Simulation summary

vdW-DF predicts that YSc2CuAl3Ge2 (Amm2, no. 38) has a calculated band gap of 0.0 eV. PET-OMAD-S (machine-learned potential) predicts that the neutral Mg vacancy (VMg) (next to 10 Mg and 2 Zn) in Mg14ZnGa (P-6m2, no. 187) (48-atom cell, chemical potentials of the pure elements) has a defect formation energy of 0.7 eV.